{"formula": "O at the coincidence interface of Ru(0001) with O-terminated α-quartz SiO2(0001)", "case": "one impurity atom per 0.82 nm², near-coincidence match of 13:4 surface cells, in-plane rotation 13.9°, misfit accommodated by straining SiO2 -0.9% and -0.9%", "xc": "PBEsol", "remark": "the same calculation in r2SCAN missed its lab check; an idealized interface, with no sites tried inside the SiO2; the fracture surfaces are metastable; the bare oxygen-rich face may have a lower form", "ΔW_sep per solute atom (Rice-Wang), solute on the Ru fracture surface, negative for embrittlement [eV]": -0.85}
{"formula": "clean ruthenium (0001) surface", "case": "reaction Ru(EtCp)(NC4H4) → Ru(EtCp)* + NC4H4* (Ru(EtCp)(NC4H4) = (ethylcyclopentadienyl)(pyrrolyl)ruthenium) at a full inhibitor layer of bis(dimethylamino)dimethylsilane (bound by SiMe2(NMe2)2 → SiC6H17N2* + ½ H2; 1.9 per nm²), supercell area of 1.57 nm²", "xc": "rev-vdW-DF2//r²SCAN+rVV10", "remark": "not checked against measurements; the inhibitors move aside, over an unknown barrier", "energy of the adsorbed products relative to the separated reactants [eV]": -0.51}
{"formula": "indium arsenide", "case": "Pd_In defect", "xc": "DD-RSH-CAM", "nearest-neighbour Pd–As distance, charge state 0 [Å]": 2.45, "displacement of Pd from the lattice site in charge state 0 [Å]": 0.04, "nearest-neighbour Pd–As distance, charge state -1 [Å]": 2.46, "displacement of Pd from the lattice site in charge state -1 [Å]": 0.07}
{"formula": "dipolar dissociation (DD) channel e⁻ + TaF2(NH2) → [NH2]⁻ + [TaF2]⁺ + e⁻ (gas phase)", "xc": "CCSD(T)//ωB97X-D3(BJ)", "remark": "not checked against measurements", "thermochemical threshold at 0 K [eV]": 11.91}
{"formula": "an adlayer of CH3 on Si-terminated NbSi2(10-12)", "case": "1.53 nm² cell", "xc": "rev-vdW-DF2", "work function at an adsorbate density of 5.2 nm⁻² [eV]": 3.63, "mean Bader charge per adsorbate at 5.2 per nm² [e]": -0.69}
{"formula": "w-GaN with 6.25% Zr and 2.08% compensating vacancies on the cation sublattice", "case": "no applied stress, one SQS realization with cell contents Ga44Zr3N48", "xc": "PBEsol", "remark": "not checked against measurements", "a [Å]": 3.212, "lattice constant c [Å]": 5.202}
{"formula": "β-Si3N4(0001) termination carrying 6.0 NH2 + 6.0 NH per nm²", "case": "surface N atom (bonded to 2 H and Si, and to In of the adsorbate; donating an H bond to N; level with the adsorbate-free surface's top heavy atom) beside the adsorbed product of the step N-H* + InMe3 → N-InMe2* + CH4, coverage 0.67 × 10¹⁴ cm⁻²", "xc": "r²SCAN+rVV10", "remark": "the product may have lower forms", "bond length d(N-H) [Å]": 1.02, "bond length d(N-Si) [Å]": 1.77, "substrate–adsorbate bond distance d(N–In) [Å]": 2.41, "H-to-acceptor separation in the H bond donated to nitrogen [Å]": 2.08}
{"formula": "thermal ALD of RhAl on Al/Rh-terminated RhAl(110) from Rh(Me-amd)(CO)2, then AlH(CH3)2", "case": "doses: 10 Pa for 2 s then 100 Pa for 10 s, with 5 s purges, Me-amd: N,N'-dimethylacetamidinate", "xc": "a mean-field microkinetic model on optB88-vdW//rev-vdW-DF2 (worse than guessing on published processes)", "remark": "this model missed its lab check; growth from the precursor alone may be false; the precursor already loosens a ligand as it lands; the model has no sink for the precursor's carbon, so any that stays limits growth; unlimited, CVD-like growth from an endless supply of gas, off the film's composition, with solid C favoured", "net growth per cycle (GPC) of Al at 100 °C [atoms/nm²]": 0.00, "net growth per cycle (GPC) of Rh at 100 °C [atoms/nm²]": 3.5, "net growth per cycle (GPC) of Al at 200 °C [atoms/nm²]": 0.14, "net growth per cycle (GPC) of Rh at 200 °C [atoms/nm²]": 290, "net growth per cycle (GPC) of Al at 300 °C [atoms/nm²]": 36, "net growth per cycle (GPC) of Rh at 300 °C [atoms/nm²]": 8000}
{"formula": "a-InGaZnO4 at a low density of 4.75 g/cm³", "case": "O atom (bonded to 1 In and 2 Ga; 3.95 Å from the defect) at interstitial H (charge +1; as a hydroxyl; nearest metals Zn at 2.4 Å, In at 2.5 Å, Zn at 2.8 Å, Zn at 2.9 Å and Ga at 3.2 Å)", "xc": "r²SCAN", "remark": "such values missed their lab check; a learned potential made the glass; includes a lasting rearrangement of the glass", "¹⁷O quadrupolar coupling constant C_Q [MHz]": 6.13, "asymmetry parameter η of the electric field gradient tensor": 0.39}
{"formula": "polar orthorhombic (Pca21) Hf0.5Zr0.5O2 with Al on 6.25% of the cation sites and compensating vacancies on 1.56% of the O sites", "case": "(001) film at +2% biaxial strain, one quasi-random Hf15Zr15Al2O63 cell, uniform polarization reversal through the tetragonal structure", "xc": "PBEsol", "remark": "not checked against measurements; the tetragonal structure is distorted", "polarization switching barrier [meV per formula unit]": 29.0, "ΔE between final and initial polarization states, E_final − E_initial, with dopants kept on their original sites [meV per formula unit]": 27.4, "½ΔP on switching, c-axis component [μC/cm2]": 36.7}
{"formula": "C dangling bond (backed by three Si, a C adatom over a second-layer C) with N in place of the C near the interface of SiO2 on the polar faces of 4H-SiC", "case": "in a-SiO2 0.4 Å from interface 1, the Si-face 4H-SiC(0001)/a-SiO2 interface", "xc": "TASK", "remark": "one site in one model; one charge is only metastable; includes a wider rearrangement of the stack; the same calculation in HSE06 missed its lab check", "-1/-2 trap level above the valence band edge of 4H-SiC [eV]": 3.05}
{"formula": "Re single atom on divacancy-defective freestanding h-BN monolayer", "xc": "RPBE on r²SCAN+rVV10 geometries", "remark": "the same calculation in r2SCAN+rVV10 missed its lab check", "lowest-energy-site energy with respect to an adatom on the pristine monolayer [eV]": -7.85, "energy difference between the penetration transition state and an adatom on the pristine sheet, positive if the transition state is higher [eV]": -6.80}
{"formula": "clean cobalt (0001) surface", "case": "tetrakis(dimethylamido)hafnium adsorbed on a full inhibitor layer of acetylacetone (enol) (bound by Hacac → C5H7O2* + ½ H2; 2.7 per nm²), 1.47 nm² slab cell, gas phase at 10 Pa", "xc": "transition-state theory on rev-vdW-DF2//r²SCAN+rVV10", "remark": "not checked against measurements; with estimated vibrations", "log10 of the equilibrium fractional coverage of the molecular (non-dissociated) precursor state at 250 °C, ignoring its reactions": -10.2}
{"formula": "bare Al(111)", "case": "surface Al atom (bonded to 9 Al, and to O of the adsorbate; 0.2 Å above the adsorbate-free surface's top heavy atom) beside intact adsorbed H2O, coverage 0.91 per nm²", "xc": "r²SCAN+rVV10", "shortest Al–Al bond length [Å]": 2.82, "Al-Al bond length (max) [Å]": 2.98, "substrate–adsorbate bond distance d(Al–O) [Å]": 2.09}
{"formula": "the gas-phase protolysis MoO2Cl2 + HI → MoO2ClI + HCl", "xc": "transition-state theory with Eckart tunneling on ωB97M-V//ωB97X-D3(BJ)", "remark": "this method missed its lab check on rates", "log10 of the ratio of reaction rate to collision rate at 100 °C in the high-pressure limit": -13.1, "log10 of the ratio of reaction rate to collision rate at 200 °C in the high-pressure limit": -11.2, "log10 of the ratio of reaction rate to collision rate at 300 °C in the high-pressure limit": -9.9, "log10 of the ratio of reaction rate to collision rate at 400 °C in the high-pressure limit": -9.0}
{"formula": "magnesium oxide", "case": "Rh_Mg defect, defects of charge +1, ignoring scattering from mobile carriers", "xc": "HSE06 (partly with r²SCAN force constants) + T-matrix and Boltzmann transport", "remark": "the same calculation in r2SCAN missed its lab check on dopants that give free carriers; the defect's scattering is probably a little low", "κph (T = 300 K, n_def = 1 × 10¹⁷ cm⁻³) [W/(m·K)]": 54.8, "kL (300 K, defect conc. 1e18 cm⁻³) [W/(m·K)]": 54.7, "κph (T = 300 K, n_def = 1 × 10¹⁹ cm⁻³) [W/(m·K)]": 53.0, "κ_latt(300 K) at a defect concentration of 1×10²⁰ cm⁻³ [W/(m·K)]": 43.1, "lattice thermal conductivity (LTC) with 1 × 10^21 defects/cm^3 at T = 300 K [W/(m·K)]": 21.4}
{"formula": "isolated neutral Rh–Cd diatomic system", "case": "lowest potential curve found, separated-atom asymptote set to zero", "xc": "scalar-relativistic r²SCAN", "remark": "not checked against measurements", "interatomic potential energy U(r) at r = 0.35 Å [eV]": 8482.0, "interatomic potential energy U(r) at r = 0.4 Å [eV]": 5819.8, "interatomic potential energy U(r) at r = 0.45 Å [eV]": 4171.7, "interatomic potential energy U(r) at r = 0.5 Å [eV]": 3090.5, "interatomic potential energy U(r) at r = 0.6 Å [eV]": 1765.4, "interatomic potential energy U(r) at r = 0.7 Å [eV]": 1011.1}
{"formula": "isolated neutral He–Ca diatomic system", "case": "spin treatment: unrestricted, state: lowest found", "xc": "scalar-relativistic r²SCAN", "expectation value of the total spin-squared operator S² at r = 0.6 Å": 0.00, "expectation value of the total spin-squared operator S² at r = 0.7 Å": 0.00, "expectation value of the total spin-squared operator S² at r = 0.8 Å": 0.00, "expectation value of the total spin-squared operator S² at r = 0.9 Å": 0.00, "expectation value of the total spin-squared operator S² at r = 1 Å": 0.00, "expectation value of the total spin-squared operator S² at r = 1.1 Å": 0.00}
{"formula": "coherent epitaxial Ni layer on the clean WC(0001) surface with W as the outermost substrate layer", "xc": "RPBE", "remark": "the same calculation in r2SCAN+rVV10 missed its lab check on wetting", "ΔE per atom for adding monolayer 1 from unstrained bulk metal (< 0 for wetting) [eV]": -0.33, "per-atom energy of added monolayer 2 with the unstrained bulk metal as zero [eV]": 0.36, "per-atom energy of added monolayer 3 with the unstrained bulk metal as zero [eV]": 0.38, "change in surface energy on adding the first monolayer, relative to the bulk metal [J m⁻²]": -0.73, "Eb(1 ML) = (E_slab + N E_atom − EML/slab)/N [eV]": 4.47}
{"formula": "In-terminated InP(001)/HfO2 heterostructure", "case": "P atom (bonded to 4 In at 2.55 to 2.56 Å; 7.9 Å into the InP from the interface) in a stack", "xc": "HSE06 ΔSCF", "remark": "atoms' shifts narrowly missed their lab check; one small model of the interface", "P 2p chemical shift from the average binding energy in the bulk-like region of the InP [eV]": 0.00}
{"formula": "the gas-phase reaction CH3CHCHCCH → CH3CHCCCH + H", "xc": "a collision-limit estimate on ωB97M(2)//PBE0-D3(BJ) with Lindemann falloff", "remark": "not checked against measurements", "upper-limit log10 k (k in s⁻¹) at 300 °C with 100 Pa of N2 as bath gas": -22.0}
{"formula": "Ge(100)-(2×1):SH,H with one SH and one H per dimer and the SH groups aligned along one side of the row", "case": "reaction S-H* + SiMe3(NMe2) → S-SiMe3* + HNMe2 (first ligand exchange), surface supercell of 1.28 nm²", "xc": "r²SCAN+rVV10", "remark": "the saddle covers only part of the step", "d(H–N) at the TS (bond formed) [Å]": 1.02, "d(Si–S) at the TS (bond formed) [Å]": 2.55, "d(S–H) at the TS (bond cleaved) [Å]": 2.37, "d(Si–N) at the TS (bond cleaved) [Å]": 2.10, "lower bound on the imaginary vibrational wavenumber of the transition state [cm⁻¹]": 69}
{"formula": "gas-phase electron-impact ion-pair formation B2(OH)4 + e⁻ → B(OH)2⁺ + B(OH)2⁻ + e⁻", "case": "parent molecule: tetrahydroxydiboron", "xc": "CCSD(T)//ωB97X-D3(BJ)", "remark": "not checked against measurements", "thermochemical threshold at 0 K [eV]": 10.64}
{"formula": "single Na atom on freestanding 1H-MoSe2 monolayer with an Se divacancy formed by removing the top and bottom Se atoms of one column", "xc": "RPBE on r²SCAN+rVV10 geometries", "remark": "not checked against measurements", "energy barrier for passing through the monolayer from the landing site [eV]": 4.47}
{"formula": "Mo((CH3)3CN)2(N(CH3)2)2 adsorbed on Mo(110) precovered with 1.7 N(CH3)2 per nm²", "case": "A = 1.75 nm²", "xc": "rev-vdW-DF2", "remark": "this method missed its lab check on clean surfaces", "adsorption energy ΔE_ads (exothermic negative) [eV]": -4.08, "weakening of adsorption relative to the clean surface (positive if weaker) [eV]": 0.60}
{"formula": "the gas-phase oxidative addition NiCl2 + Si2H6 → Ni(SiH3)2Cl2", "xc": "ωB97X-D3(BJ)", "Hirshfeld stockholder charge of the first reactant's nickel atom [e]": 0.41, "length of the reacting Si–Si bond in the second reactant [Å]": 2.33, "Mayer bond order (MBO) of the second reactant's reacting Si–Si bond": 0.95, "partial atomic charge (Hirshfeld) on the reacting silicon of the second reactant [e]": 0.2}
{"formula": "substitutional Mo on Si sites at the MoSi2(110)/TiN(111) interface (tetragonal MoSi2, Ti-terminated TiN)", "case": "substituting on the most compressed Si site, one antisite atom per 0.71 nm², matched at 4:9 surface cells, rotated by 0.1°, TiN strained by 0.9% and 0.6%", "xc": "r²SCAN", "remark": "not checked against measurements; an idealized interface, with no sites tried inside the TiN", "ΔE_seg from a substitutional site in bulk MoSi2 (negative = attractive) [eV]": -0.98}
{"formula": "step in which adsorbed CH3OH and adsorbed O react to give adsorbed CH3O and adsorbed OH on W(110)", "xc": "harmonic transition-state theory on optB88-vdW//rev-vdW-DF2", "remark": "the same calculation in rev-vdW-DF2 missed its lab check on barriers; a lower minimum lies just before the saddle", "200 °C forward rate constant per site at unit coverages, log10(k/s⁻¹)": 9.9, "300 °C forward rate constant per site at unit coverages, log10(k/s⁻¹)": 10.3, "400 °C forward rate constant per site at unit coverages, log10(k/s⁻¹)": 10.5}
{"formula": "reaction Ta(CH3O)5* + H* → Ta(CH3O)4* + CH3OH* on Si-terminated TaSi2(10-12)", "xc": "harmonic transition-state theory on RPBE//rev-vdW-DF2", "remark": "the saddle is only one stage's, and another may be higher; DFT didn't follow the whole path", "200 °C forward rate constant per site at unit coverages, log10(k/s⁻¹)": -2.2, "300 °C forward rate constant per site at unit coverages, log10(k/s⁻¹)": 0.4, "400 °C forward rate constant per site at unit coverages, log10(k/s⁻¹)": 2.2, "log10 of the reverse rate constant in s⁻¹ at 300 °C, per site at unit coverages": -7.1}
{"formula": "gas-phase reaction Fe(mmp)2 → Fe(mmp) + mmp", "case": "mmp: 1-methoxy-2-methyl-2-propoxo", "xc": "PBE0-D3(BJ)", "remark": "not checked against measurements", "bond-breaking enthalpy at 298 K [kJ mol⁻¹]": 423.3, "entropy change of the reaction at 298 K and 1 bar [J/(mol K)]": 208}
{"formula": "fluorite cerium dioxide", "case": "Al_Ce defect, chemical potentials referenced to the elemental phases", "xc": "r²SCAN with HSE06 band edges", "remark": "not checked against measurements", "defect formation energy at mid-gap [eV]": 5.66, "energetically most favorable charge state, Fermi level halfway between VBM and CBM [e]": -1}
{"formula": "reaction IrF6(g) + 4 Al(CH3)3(g) → IrAl(s) + 3 Al(CH3)F2(g) + 9 CH3(g)", "xc": "r²SCAN+rVV10//rev-vdW-DF2", "remark": "this method missed its lab check, putting depositions too far uphill", "electronic energy change of the reaction, ΔE [eV]": -1.62, "free energy of reaction, ΔGr, at 200 °C and a partial pressure of 1 bar for each gas [eV]": -7.04, "free energy of reaction, ΔGr, at 300 °C and a partial pressure of 1 bar for each gas [eV]": -8.01, "free energy of reaction, ΔGr, at 400 °C and a partial pressure of 1 bar for each gas [eV]": -8.96}